DFT results

When monoclinic Al5 As2 Ga1 P4 (Cm, No. 8) is calculated with GW (G0W0@PBE), the calculated smallest direct gap is 2.389 eV.
When monoclinic La2 O6 Pt1 Zn1 (C2/m, No. 12) is calculated with MACE-MPA-0 (machine-learned potential), the shear modulus (VRH average) is 31.18 GPa, the VRH-averaged elastic modulus E is 87.03 GPa, the isotropic Poisson ratio (VRH) is 0.396, the longitudinal sound velocity v_l (polycrystalline) is 4.728 km s⁻¹, the polycrystalline shear wave velocity is 1.964 km s⁻¹ and the elastic Debye temperature θ_D is 281.1 K.
We ran DFT-PBEsol on trigonal ordered InP₀.₅As₀.₃₇₅Sb₀.₁₂₅ (P3m1, No. 156) and found that its average volume per atom is 27.5 Å^3/atom.
We ran DFT-PBEsol on tetragonal Ca1 Cu1 Fe1 Ge2 (I4̄m2, No. 119) (biaxial ε_∥ = -1.2%, (001) plane) (remark: not the ground state) and found that its strain component in the direction normal to (001) is 1.290 %.
When monoclinic Hg3 Pb2 S2 Te3 (Cm, No. 8) is calculated with DFT-PBEsol, the average electron effective mass is 0.21 m_0.
When orthorhombic Au2 Co1 Ge1 S4 (Pmn2₁, No. 31) (collinear AFM, moments changing sign from one (001) plane to the next) is calculated with DFT-PBEsol, the average volume per atom is 19.5 Å^3/atom.
We ran DFT (r2SCAN) on K2Au (P6/mmm) (on the lattice of K2Cu) and found that its mean nearest-neighbour distance is 3.468 Å and its average distance from the Au site to its 14 nearest neighbors is 3.809 Å.
When cubic Ga1 Mg1 Ni2 (Fm3̄m, No. 225) is calculated with hybrid DFT (HSE06), the average volume per atom is 12.6 Å^3/atom.